With r²SCAN, we obtain for RbW₃₀Mo₁₂Bi₄ (#69) a calculated VBM–CBM gap of 0.00 eV.

Calculations on Na₅WSbSe₈ (#81) with HSE06 yield a calculated VBM–CBM gap of 2.04 eV.

With r²SCAN+rVV10, we obtain for Ag₃Al₅S₉ (#5) a ΔEf of -0.95 eV atom⁻¹.

With r²SCAN+rVV10, we obtain for NaTlSr₃O₄ (#166) a ΔEf of -2.37 eV atom⁻¹.

With r²SCAN+rVV10, we obtain for Na₂PtSi (#139) a calculated VBM–CBM gap of 0.00 eV.

Experimentally, CuCr2O4 (I41/amd) has a formation enthalpy of -1293.3 kJ/mol (tetragonal, 298 K). With r²SCAN+U, we obtain for cupric chromite (#141) a ΔEf of -1.92 eV atom⁻¹.

With r²SCAN, we obtain for the V_O× defect in scandium(III) molybdate (#60) a change in net spin moment caused by a single vacancy of 0.00 Bohr magnetons.

Calculations on HfZrO2S2 (P21) with r²SCAN yield a ΔEf of -2.80 eV atom⁻¹.

Calculations on AgCdVO4 (Pnma) with r²SCAN yield a ΔEf of -1.76 eV atom⁻¹.

With r²SCAN, we obtain for YTi2O4 (Cmcm) a net magnetic moment μ of 0.00 μB per atom.

Calculations on the Lu₃AlN (1 1 0) surface (#221) with r²SCAN yield a work function φ of 2.85 eV.

With r²SCAN, we obtain for the Y₃ScO₆ (21-34) surface (#148) a r2SCAN E_ads(H₂, molecular) of -0.14 eV.

With r²SCAN, we obtain for La₂BiO₂ (#14) a ΔEf of -2.95 eV atom⁻¹.

Calculations on La₂ThScNi₃Cu (#25) with r²SCAN yield an atomic volume of 21.4 Å³ per atom.

Calculations on HgGa2Se2S2 (P-4m2) with r²SCAN+rVV10 yield a crystallographic density Dx of 5.45 g/cm3, a decomposition energy ΔEd (compound minus competing phases) of 162 meV/atom and a cohesive energy per atom of 3.10 eV atom⁻¹.

With PBEsol+U+V (U and V by linear response), we obtain for CoVO₄ (#63) (element: Co) a maximum local magnetic moment (PBEsol+U+V) of 0.00 Bohr magnetons.